First-principles data

At the LDA level, a neutral Sr vacancy in Sr2PtH4 in I4/mmm (35-atom cell, from the pure elements) (remark: doubtful: it includes the strain energy of another functional's geometry) shows a defect formation energy of 5.38 eV.